{"formula": "trigonal HfTiS4", "sg": "P-3m1, trigonal", "case": "uniaxial strain ∥ [0001]: +1.2%", "xc": "PBE+D3(BJ)", "lowest zone-center optical phonon frequency (negative if imaginary) [cm-1]": 28.24}
{"formula": "NiCuAl", "sg": "Cm", "case": "+2.4% uniaxial strain along [001], other dimensions held", "xc": "EAM (force field)", "remark": "doubtful: it relaxed to a cell whose proportions differ from the given one's by over 8%", "E(ε) − E(0) [meV per atom]": 2.527, "applied uniaxial stress (σ > 0 for tension) [GPa]": 2.562}
{"formula": "ReSTe", "case": "two-dimensional (2D) nanosheet, in the unit cell of NbSTe", "xc": "DFT-PBEsol", "electronic DOS in a window of about ±0.2 eV centered on the Fermi energy [states/eV per atom]": 1.141}
{"formula": "TiNb3CN3", "sg": "P4/mmm", "case": "+1% biaxial strain in the (001) plane", "xc": "PET-OMat-S (machine-learned potential)", "cell volume per atom [Å³/atom]": 11.0}
{"formula": "SbInSe2Te", "sg": "R3m", "xc": "vdW-DF-C09", "E_form [eV/atom]": -0.32}
{"formula": "orthorhombic BaSrZr2O6", "sg": "Imm2, orthorhombic", "case": "external pressure of 8 GPa", "xc": "HSE06@PBE", "calculated band gap Eg [eV]": 5.48}
{"formula": "monoclinic SrMn2Al2O7", "sg": "C2/c, monoclinic", "xc": "PBE+U", "largest on-site spin moment [μ_B]": 3.890}
{"formula": "MgCd7Se3Te5", "sg": "Cm", "case": "+1% uniaxial strain along [010], other dimensions held", "xc": "DFT-PBE", "E(ε) − E(0) [meV per atom]": 0.536, "applied uniaxial stress (σ > 0 for tension) [GPa]": 0.556}
{"formula": "monoclinic Cd2MnZnTe4", "sg": "Cm, monoclinic", "xc": "DFT-PBE", "calculated band gap Eg [eV]": 0.63}
{"formula": "trigonal In5AlN6", "sg": "P3m1, trigonal", "case": "ε_biax = +1.5% in the (0001) plane, all other strains zero", "xc": "PET-MAD-S 1.6 (machine-learned potential)", "E(ε) − E(0) [meV per atom]": 6.816, "half-trace of the in-plane stress tensor (compression negative) [GPa]": 4.816}
{"formula": "alpha-stannous oxide", "sg": "P4/nmm, tetragonal", "case": "biaxially strained by -1.2% in the (001) plane", "xc": "PBE+D3", "electronic DOS in a window of about ±0.2 eV centered on the Fermi energy [states/eV per atom]": 0.029, "E(ε) − E(0) [meV per atom]": 2.655, "half-trace of the in-plane stress tensor (compression negative) [GPa]": -1.924}
{"formula": "Tl5HgVO6", "sg": "P-31c", "xc": "DFT-r2SCAN", "net magnetic moment μ [μ_B/atom]": 0.00}